Computed values

Q: What does r²SCAN+rVV10 give for Bi2SeS2 [R-3m]?
A: The V_zz(S) is -3.71 ×10²¹ V/m², the electric field gradient asymmetry η at the sulfur nucleus is 0.00, the unsigned quadrupole coupling constant (QCC) of S is 6.23 MHz and the frequency of the uppermost S NQR line is 3.11 MHz.

Task: estimate the r²SCAN+rVV10 result for MgSb3 [Pmm2].
Answer: V_zz(Mg) 0.78 ×10²¹ V/m², electric field gradient asymmetry η at the magnesium nucleus 0.54, unsigned quadrupole coupling constant (QCC) of Mg 3.74 MHz and frequency of the uppermost Mg NQR line 1.07 MHz

Task: estimate the r²SCAN result for Sc4Ru3Ir [I4/mmm].
Answer: V_zz(Sc) 0.29 ×10²¹ V/m², electric field gradient asymmetry η at the scandium nucleus 0.65, unsigned quadrupole coupling constant (QCC) of Sc 1.54 MHz and frequency of the uppermost Sc NQR line 0.316 MHz

Task: estimate the r²SCAN+U+rVV10 result for Ga2VI8 [C2/m].
Answer: V_zz(Ga) -2.86 ×10²¹ V/m², electric field gradient asymmetry η at the gallium nucleus 0.80, unsigned quadrupole coupling constant (QCC) of Ga 11.8 MHz, frequency of the uppermost Ga NQR line 6.50 MHz, V_zz(V) 0.82 ×10²¹ V/m² and electric field gradient asymmetry η at the vanadium nucleus 0.03

Task: estimate the r²SCAN result for murchisite (Cr5S6) [P-31c].
Answer: V_zz(S) -3.22 ×10²¹ V/m², electric field gradient asymmetry η at the sulfur nucleus 0.28, unsigned quadrupole coupling constant (QCC) of S 5.41 MHz and frequency of the uppermost S NQR line 2.74 MHz

Q: What does r²SCAN give for CaCu6Ga6 [Immm]?
A: The V_zz(Ca) is -0.79 ×10²¹ V/m², the electric field gradient asymmetry η at the calcium nucleus is 0.02, the unsigned quadrupole coupling constant (QCC) of Ca is 0.776 MHz and the frequency of the uppermost Ca NQR line is 0.166 MHz.

Q: What does r²SCAN give for Ba2Pd [Pnnm]?
A: The V_zz(Ba) is 4.58 ×10²¹ V/m², the electric field gradient asymmetry η at the barium nucleus is 0.66, the unsigned quadrupole coupling constant (QCC) of Ba is 26.1 MHz, the frequency of the uppermost Ba NQR line is 14.0 MHz, the V_zz(Pd) is -2.27 ×10²¹ V/m² and the electric field gradient asymmetry η at the palladium nucleus is 0.97.

Q: What does r²SCAN+rVV10 give for TiTe5 [Cm]?
A: The V_zz(Ti) is -2.48 ×10²¹ V/m², the electric field gradient asymmetry η at the titanium nucleus is 0.47, the unsigned quadrupole coupling constant (QCC) of Ti is 14.8 MHz and the frequency of the uppermost Ti NQR line is 3.10 MHz.

Task: estimate the r²SCAN result for ScTi2Zn9 [R-3m].
Answer: V_zz(Sc) 0.50 ×10²¹ V/m², electric field gradient asymmetry η at the scandium nucleus 0.00, unsigned quadrupole coupling constant (QCC) of Sc 2.69 MHz, frequency of the uppermost Sc NQR line 0.576 MHz, V_zz(Ti) 0.67 ×10²¹ V/m² and electric field gradient asymmetry η at the titanium nucleus 0.00

Q: What does r²SCAN give for ZrPd3Au4 [Immm]?
A: The V_zz(Zr) is -2.18 ×10²¹ V/m², the electric field gradient asymmetry η at the zirconium nucleus is 0.84, the unsigned quadrupole coupling constant (QCC) of Zr is 9.27 MHz and the frequency of the uppermost Zr NQR line is 2.51 MHz.

Task: estimate the r²SCAN+rVV10 result for C2H5FeN2O2S [P21/c].
Answer: V_zz(Fe) 4.33 ×10²¹ V/m², electric field gradient asymmetry η at the iron nucleus 0.87, V_zz(S) 11.3 ×10²¹ V/m², electric field gradient asymmetry η at the sulfur nucleus 0.96, unsigned quadrupole coupling constant (QCC) of S 18.9 MHz and frequency of the uppermost S NQR line 10.8 MHz

Q: What does r²SCAN+rVV10 give for SrCuSbTe3 [P2_1/m]?
A: The V_zz(Sr) is 1.91 ×10²¹ V/m², the electric field gradient asymmetry η at the strontium nucleus is 0.76, the unsigned quadrupole coupling constant (QCC) of Sr is 14.1 MHz, the frequency of the uppermost Sr NQR line is 2.23 MHz, the V_zz(Cu) is 2.51 ×10²¹ V/m² and the electric field gradient asymmetry η at the copper nucleus is 0.21.

Q: What does r²SCAN+rVV10 give for La6Si2SbTe3 [C2/m]?
A: The V_zz(Si) is 0.38 ×10²¹ V/m², the electric field gradient asymmetry η at the silicon nucleus is 0.19, the V_zz(Sb) is 2.23 ×10²¹ V/m², the electric field gradient asymmetry η at the antimony nucleus is 0.23, the unsigned quadrupole coupling constant (QCC) of Sb is 29.3 MHz and the frequency of the uppermost Sb NQR line is 8.69 MHz.

Task: estimate the r²SCAN result for BaIn6Ga2 [P4/mmm].
Answer: V_zz(Ba) 3.96 ×10²¹ V/m², electric field gradient asymmetry η at the barium nucleus 0.00, unsigned quadrupole coupling constant (QCC) of Ba 22.6 MHz, frequency of the uppermost Ba NQR line 11.3 MHz, V_zz(Ga) -0.27 ×10²¹ V/m² and electric field gradient asymmetry η at the gallium nucleus 0.00

Task: estimate the r²SCAN result for Sr4Mg3In [P4/mmm].
Answer: V_zz(In) -4.51 ×10²¹ V/m², electric field gradient asymmetry η at the indium nucleus 0.00, unsigned quadrupole coupling constant (QCC) of In 84.3 MHz and frequency of the uppermost In NQR line 14.0 MHz

Task: estimate the r²SCAN result for KAg2CuSe2 [C2/m].
Answer: V_zz(K) -0.64 ×10²¹ V/m², electric field gradient asymmetry η at the potassium nucleus 0.30, unsigned quadrupole coupling constant (QCC) of K 0.938 MHz, frequency of the uppermost K NQR line 0.476 MHz, V_zz(Cu) 7.32 ×10²¹ V/m² and electric field gradient asymmetry η at the copper nucleus 0.25

Q: What does r²SCAN give for VFe2Ni5 [Fmm2]?
A: The V_zz(V) is -2.02 ×10²¹ V/m², the electric field gradient asymmetry η at the vanadium nucleus is 0.93, the unsigned quadrupole coupling constant (QCC) of V is 2.54 MHz, the frequency of the uppermost V NQR line is 0.493 MHz, the V_zz(Fe) is 2.59 ×10²¹ V/m² and the electric field gradient asymmetry η at the iron nucleus is 0.83.

Q: What does r²SCAN give for BaInF5 [P212121]?
A: The V_zz(Ba) is 3.37 ×10²¹ V/m², the electric field gradient asymmetry η at the barium nucleus is 0.48, the unsigned quadrupole coupling constant (QCC) of Ba is 19.2 MHz, the frequency of the uppermost Ba NQR line is 9.98 MHz, the V_zz(In) is -8.12 ×10²¹ V/m² and the electric field gradient asymmetry η at the indium nucleus is 0.86.

Q: What does r²SCAN give for La8Sn2Ge [C2/m]?
A: The V_zz(Sn) is -5.41 ×10²¹ V/m², the electric field gradient asymmetry η at the tin nucleus is 0.78, the V_zz(Ge) is 2.43 ×10²¹ V/m², the electric field gradient asymmetry η at the germanium nucleus is 0.27, the unsigned quadrupole coupling constant (QCC) of Ge is 11.5 MHz and the frequency of the uppermost Ge NQR line is 1.91 MHz.

Task: estimate the r²SCAN result for LaRu4P12 [Im-3].
Answer: V_zz(La) 0.00 ×10²¹ V/m², V_zz(Ru) 6.79 ×10²¹ V/m², electric field gradient asymmetry η at the ruthenium nucleus 0.00, unsigned quadrupole coupling constant (QCC) of Ru 75.5 MHz, frequency of the uppermost Ru NQR line 22.7 MHz and V_zz(P) -5.71 ×10²¹ V/m²

Q: What does r²SCAN give for Sc6Co5Rh [Cmmm]?
A: The V_zz(Rh) is -2.80 ×10²¹ V/m² and the electric field gradient asymmetry η at the rhodium nucleus is 0.02.

Q: What does r²SCAN+rVV10 give for K2CeU2S6 [C2/m]?
A: The V_zz(K) is -1.30 ×10²¹ V/m², the electric field gradient asymmetry η at the potassium nucleus is 0.12, the unsigned quadrupole coupling constant (QCC) of K is 1.90 MHz and the frequency of the uppermost K NQR line is 0.951 MHz.

Task: estimate the r²SCAN+rVV10 result for K2HgSe2 [C2/m].
Answer: V_zz(K) 2.57 ×10²¹ V/m², electric field gradient asymmetry η at the potassium nucleus 0.29, unsigned quadrupole coupling constant (QCC) of K 3.75 MHz, frequency of the uppermost K NQR line 1.90 MHz, V_zz(Se) 35.6 ×10²¹ V/m² and electric field gradient asymmetry η at the selenium nucleus 0.05

Task: estimate the r²SCAN+rVV10 result for K3Y2PuSe6 [C2/m].
Answer: V_zz(Y) 1.20 ×10²¹ V/m² and electric field gradient asymmetry η at the yttrium nucleus 0.02